Simulation summary

a-InGaZnO (In:Ga:Zn = 1:2:1), O atom (bonded to 1 In, 1 Ga and 1 Zn at 1.84 to 2.08 Å), defect-free, quenched sample 7 by r²SCAN (remark: such values missed their lab check; a learned potential made the glass) → quadrupole coupling C_Q of ¹⁷O 3.85 MHz, field-gradient asymmetry η 0.44